{"compound": "AlGeTe₃", "space_group": "P-31m, no. 162", "method": "HSE06+SOC", "undoped carriers of each sign (900 K) [per cm³]": 2e+16}
{"compound": "Ga₂CuAsTe₂", "space_group": "I-4m2, no. 119", "method": "HSE06+SOC", "undoped carriers of each sign (600 K) [per cm³]": 4.9e+15, "undoped carriers of each sign (900 K) [per cm³]": 1.8e+17}